{"formula": "Al2MgSiN4 (102)", "sg": "I-42m", "xc": "r2SCAN+rVV10", "ionisation energy [eV]": 5.21}
{"formula": "zircon (ZrSiO4)", "case": "(100) surface plane", "xc": "r2SCAN+rVV10", "ionisation energy [eV]": 7.75}
{"formula": "Ra2AuScO4", "sg": "P4/mmm", "case": "(110) surface", "xc": "r2SCAN meta-GGA", "ionisation energy [eV]": 4.69}
{"formula": "O3-CrNaO2 (10-14)", "sg": "R-3m", "xc": "r2SCAN+U", "ionisation energy [eV]": 3.97}
{"formula": "Sr4GeAs4", "sg": "P-43n", "case": "(110) surface", "xc": "r2SCAN+rVV10", "ionisation energy [eV]": 3.13}
{"formula": "cubic CdO2", "sg": "Pa-3", "case": "(100) surface", "xc": "r2SCAN meta-GGA", "ionisation energy [eV]": 4.84}
{"formula": "RhBiSe (100)", "sg": "P2_13", "xc": "r2SCAN meta-GGA", "ionisation energy [eV]": 4.68}
{"formula": "SnMg3Cs2P4 (001)", "sg": "Ibam", "xc": "r2SCAN meta-GGA", "ionisation energy [eV]": 2.34}